Calculated properties

AgPtSe4 (Imma, no. 74) by r2SCAN+rVV10 -> EFG Vzz (Ag) -19.5 ×10²¹ V/m², silver electric field gradient (EFG) asymmetry parameter 0.36
TiCo5Ga2 (I4/mmm, no. 139) by DFT (r2SCAN) -> μ_0M_s 0.85 T, Fermi-level spin polarization -4 %
LaYPd4Al2 (P-6m2, no. 187) by DFT (r2SCAN) -> Pd 4d electron count per atom (filled states) 9.3, occupied Pd 4d band center relative to the Fermi level -3.53 eV, Al 3p electron count per atom (filled states) 2.1, occupied Al 3p band center relative to the Fermi level -2.90 eV
Sr6Ga2RuO12 (C2/m, no. 12) by r2SCAN shifted to the HSE06 gap -> static refractive index n(0) 2.55, high-frequency dielectric constant 6.50, refractive index at a wavelength of 589 nm 2.30, zero-frequency electronic birefringence Δn(0) 0.743, birefringence Δn at 589 nm 0.751, direct absorption onset at α = 1 μm⁻¹ 0.91 eV
Pb2EuAl3O8 (Pn-3m, no. 224) by DFT (r2SCAN) -> μ_0M_s 0.33 T
Ca3RhGa2 (Pnma) by DFT (r2SCAN) -> ⟨V_Bader⟩(Ca) 16.4 Å3, ⟨V_Bader⟩(Rh) 31.1 Å3, ⟨V_Bader⟩(Ga) 37.3 Å3
BaMgS2 (Cmcm, no. 63) by r2SCAN+rVV10 shifted to the HSE06 gap -> RI at 589 nm (along a) 2.18, nb(589 nm) 2.18, refractive index n in the crystallographic c direction at λ = 589 nm 2.15
V2MoSe6 (C2/m, no. 12) by r2SCAN+rVV10 -> net magnetic moment μ 0.00 μB/atom
Sc12NbC7 (R-3, no. 148) by DFT (r2SCAN) -> ΔHf -0.58 eV/atom
Ba6SbP2Cl3 (C2/m, no. 12) by r2SCAN+rVV10 -> Ba 5p electron count per atom (filled states) 6.0, Ba 5p-band center vs. VBM (occupied states) -13.33 eV, Sb 5s electron count per atom (filled states) 1.8, Sb 5s-band center vs. VBM (occupied states) -7.47 eV, Sb 5p electron count per atom (filled states) 5.0, Sb 5p-band center vs. VBM (occupied states) -0.65 eV
SrAu2 (Imma) by hybrid DFT (HSE06) -> calculated band gap 0.00 eV
Nd2ONCl (P3m1) by r2SCAN shifted to the HSE06 gap -> static refractive index n(0) 2.16, high-frequency dielectric constant 4.66, refractive index at a wavelength of 589 nm 2.23, zero-frequency electronic birefringence Δn(0) 0.025, birefringence Δn at 589 nm 0.032, Vd 22
LuAlCO (P63mc, no. 186) by DFT (r2SCAN) -> NN Al–O separation 1.80 Å, NN Al–C separation 2.09 Å, NN Lu–O separation 2.24 Å
YMg5 (P6/mmm, no. 191) by DFT (r2SCAN) -> interband ε2 at 0.5 eV 53, interband ε2 at 0.75 eV 55, interband ε2 at 1 eV 29, interband ε2 at 1.25 eV 26, interband ε2 at 1.5 eV 29, interband ε2 at 2 eV 25
Mg2MnAsO6 (P1, no. 1) by r2SCAN+U -> electron band mass 5.20 m_e
MgCoFe4O8 (R3m, no. 160) by r2SCAN+U -> me* (DOS) 2.8 m_e, NC (300 K) 1.2e+20 per cm³, gap to the next-higher conduction band in the same spin channel 0.00 eV, energy offset to the CBM of the other spin channel 0.43 eV, effective mass of a hole (m*h) 2.0 m_e, hole DOS mass mdh 3.0 m_e